First-principles data

* C49 TiSi₂ (#63), (010) in-plane biaxial strain of +1.5%: PET-MAD-S 1.6 (machine-learned potential) strain energy per atom 6.440 meV per atom, mean in-plane stress (negative in compression) 4.847 GPa
* Y₂GeMoS₈ (#119), (001) in-plane biaxial strain of -2%: PET-OMat-S (machine-learned potential) strain energy per atom 5.342 meV per atom, mean in-plane stress (negative in compression) -1.801 GPa
* M'-type YTaO₄, (001) in-plane biaxial strain of +1.6%: MACE-MPA-0 (machine-learned potential) strain energy per atom 4.017 meV per atom, mean in-plane stress (negative in compression) 3.041 GPa
* Ba₆GeN₂Te (#187), (0001) in-plane biaxial strain of +1%: PBE strain energy per atom 1.206 meV per atom, mean in-plane stress (negative in compression) 0.591 GPa